Simulation summary

transition-state theory on optB88-vdW//r2SCAN+rVV10 predicts that the reaction [C4H9O3P]H* + HfCl4 → [C4H9O3P]HfCl3* + HCl at a full inhibitor layer of butylphosphonic acid (bound by BuPO3H2 + OH* → PC4H10O3* + H2O; 5.4 per nm²) on amorphous Al2O3 surface bearing 7.2 OH groups per nm² (in-plane cell area 1.11 nm², pressure of the gas 10 Pa) (remark: not checked against measurements; from a constrained structure, not a true saddle; one patch of a glass that a learned potential made; the reference layer relaxed to a lower form; the slab has a lower form; the top may be a constrained point on the way into the layer; with estimated vibrations) has a kB T² d ln k/dT for the reaction from the adsorbed state at 250 °C of 0.74 eV, a log10 of the rate constant from the adsorbed state in s⁻¹ at 250 °C of 5.4 and a log10 of the reactive sticking probability at 250 °C of -6.8.